Calculated properties

Task: estimate the RPBE result for RuSi (Pm-3m) (isotropic in-plane tensile strain, (111) orientation, out-of-plane lattice spacing optimized) (remark: not checked against measurements; in r2SCAN an instability sets in before the peak).
Answer: theoretical strength σth under biaxial loading (first maximum of true stress vs. strain) 32.4 GPa and engineering strain at the ideal biaxial strength 20 %